Simulation summary

| compound | system | functional | remark | result |
|---|---|---|---|---|
| unsupported (110) nanosheet comprising 7 cationic layers of m-ZrO₂ (P21/c) | bare | HSE06 on r2SCAN+rVV10 geometries | not checked against measurements; the k-mesh can miss a band edge | electron affinity from the bulk band edge for the surface with the higher vacuum level 1.61 eV; χ (bulk CBM, lower-E_vac side) 1.55 eV |
| freestanding (101)-oriented tetragonal Hf₀.₅Zr₀.₅O₂ (P42/nmc) thin film with a thickness of 5 cation layers | indexed on a 3.6 × 3.6 × 5.2 Å cell, Hf and Zr in alternate planes, with 4 HF taken up on each face per 45 Å² cell | one-shot HSE06 on r2SCAN+rVV10 orbitals and geometries | not checked against measurements; it may have no barrier to the lower form; sensitive to the arrangement of H; only metastable; the k-mesh can miss a band edge | electron affinity from the bulk band edge for the surface with the higher vacuum level 1.99 eV; χ (bulk CBM, lower-E_vac side) 1.96 eV |
| freestanding (101)-oriented HfO₂ thin film 8 cation layers thick, cut from the ferroelectric orthorhombic Pca2_1 phase | polar axis c, with 3 NH3 taken up on each face per 36 Å² cell | r2SCAN+rVV10 | not checked against measurements; it may have no barrier to the lower form; some molecules are loosely bound and turn easily; sensitive to the arrangement of H; only metastable; the k-mesh can miss a band edge | electron affinity E_vac − EC (bulk EC, surface with positive bound polarization charge) -0.72 eV; bulk-based EA of the negatively polarized surface 1.78 eV |